Simulation summary

Task: estimate the r²SCAN+rVV10 result for Ge3Mo2O12 (space group P21/c).
Answer: net magnetic moment 0.0 μB per atom